We ran HSE06+D3 on CIn4Cl6O in R3m and found that its theoretical smallest direct gap is 2.861 eV.
We ran r2SCAN-L on ZnCaAsH in R3̄m and found that its theoretical smallest direct gap is 2.056 eV.
We ran DFT-HSE06 on Cd₄SnS₃Se₂ in R3m and found that its theoretical smallest direct gap is 1.478 eV.
We ran DD-r2SCANH on MgY2Te4 in R-3m and found that its theoretical smallest direct gap is 2.813 eV.